Computed values

compound  space group  case  theory  generalised configuration coordinate offset ΔQ between the 0 and -1 charge states [amu^½ Å]  maximum atomic displacement between charge states 0 and -1 [angstrom]
polar orthorhombic HfO₂  Pca2₁, No. 29  Ti-on-Hf substitution, spin magnetic moments of 0 and 1 μB in charge states 0 and -1, respectively  DD-r2SCAN  1.95  0.17